Simulation summary

La2Ni3 (space group Cmce, No. 64) by r2SCAN => formation energy -0.27 eV per atom
CsNi5InSe2 (space group P4/mmm, No. 123) by PBE => formation energy -0.37 eV per atom
NaRu2As2 (space group I4/mmm) by r²SCAN+rVV10 => formation energy -0.40 eV per atom
tetragonal Na3PS4 (space group P-421c) by r2SCAN => formation energy -1.06 eV per atom
Ag (space group Fm-3m) by r2SCAN => formation energy 0.00 eV per atom
magnesium sulphide (space group P6_3/mmc, No. 194) by r2SCAN => formation energy -1.63 eV per atom [expt.: MgS (Fm-3m): formation enthalpy -346 kJ/mol, or -1.793 eV/atom (298.15 K)]
Tb2Mo4Al3C3 (space group C2/m) by r2SCAN => formation energy -0.45 eV per atom
rhenium trioxide fluoride (space group Cmc2_1, No. 36) by r²SCAN+rVV10 => formation energy -1.83 eV per atom
LaPt (space group P-6m2, No. 187) by r²SCAN+rVV10 => formation energy -0.97 eV per atom [expt.: LaPt (Cmcm): formation enthalpy -1.03 eV/atom (298 K, high temperature calorimetry)]
La4C2Cl5 (space group Immm) by r²SCAN+rVV10 => formation energy -2.03 eV per atom
La2Bi (space group I4/mmm, No. 139) by PBE => formation energy -0.75 eV per atom
RbBeBO3 (space group P-6, No. 174) by r2SCAN => formation energy -2.57 eV per atom
Rb3GaO3 (space group C2/m, No. 12) by r2SCAN => formation energy -1.72 eV per atom
yttrium oxybromide (space group P4/nmm, No. 129) by r²SCAN+D4 => formation energy -3.26 eV per atom
La3PbB (space group Pm-3m) by r2SCAN => formation energy -0.43 eV per atom
calcium imide (space group P4/nmm, No. 129) by r2SCAN => formation energy -0.79 eV per atom
MgBe2N2 (space group Pnma, No. 62) by r²SCAN+rVV10 => formation energy -1.08 eV per atom
face-centered cubic metallic uranium, non-spin-polarized by PBE => formation energy 0.39 eV per atom
Ti4MoSiSb2 (space group I4/mcm) by r2SCAN => formation energy -0.58 eV per atom
NdCuO2 (space group P6_3/mmc, No. 194) by r2SCAN => formation energy -2.45 eV per atom
LuRe2BC (space group Cmcm) by LDA => formation energy -0.41 eV per atom
BaAlO(BO3) (space group C2/c, No. 15) by r2SCAN => formation energy -3.11 eV per atom
V4CuGe2As (space group I4/mcm, No. 140) by r2SCAN => formation energy -0.33 eV per atom
KScS2 (space group R-3m, No. 166) by PBE => formation energy -1.77 eV per atom